Calculated properties

GaAl$_{2}$As$_{3}$ in Cmc2$_{1}$ (constrained to the GaAl$_{2}$P$_{3}$ lattice) was studied in HSE, where its computed energy band gap equals 2.15 eV.
Sb$_{2}$As$_{2}$TeSe$_{5}$ in Cm was studied in HSE06+D3(BJ), where its computed energy band gap equals 0.62 eV.
Within GGA-PBEsol, MgGaInSe$_{2}$Te$_{2}$ in C2 (remark: doubtful) is found to have a static dielectric constant ε$_{0}$ of 11.5.
WPdNi2 in I-4m2 was studied in MACE-MPA-0 (machine-learned potential), where its average volume per atom equals 13.1 A^3/atom.
ZrReS2Te2 in P3m1 was studied in LDA, where its mean density of states in a window of roughly ±0.2 eV centred on E$_{F}$ equals 0.736 states/eV per atom.
Within r²SCAN, CaYSe$_{2}$ in P4/mmm is found to have an average volume per atom of 24.7 A^3/atom.
Within PBEsol+D3(BJ), Na$_{6}$OSe$_{2}$ in P$\bar{3}$m1 (constrained to the Na$_{6}$OTe$_{2}$ lattice) (remark: doubtful) is found to have a ⟨ε$_{∞}$⟩ of 4.865 and a long-wavelength refractive index n$_{∞}$ averaged over polarisation directions of 2.206.
Within MS-B86bl, V3In in Cmmm is found to have a ΔH$_{f}$ of 0.14 eV per atom.
ScInAl$_{2}$N$_{4}$ in C2/m (pressure: 2 GPa) was studied in PET-OMat-S (machine-learned potential), where its direction-averaged lattice contribution to the thermal conductivity at 300 K equals 11.38 W/(m K) and its Tr(κ$_{L}$)/3 at 300 K with zero isotopic mass variance equals 11.39 W/(m K).
Within GGA-PBEsol, ZrTiZn$_{2}$Si$_{4}$ in P4mm is found to have an average volume per atom of 14.7 A^3/atom.
silicon carbide in Cmmm (+0.8% (001) biaxial strain) was studied in r2SCAN+D3(BJ), where its ΔE vs. the undeformed cell equals 1.609 meV per atom and its direction-averaged in-plane stress σ$_{ip}$ (positive for tension) equals 2.296 GPa.
Within PET-OMat-S (machine-learned potential), InGaP$_{2}$O$_{8}$ in C2 is found to have a K$_{0}$ of 15 GPa.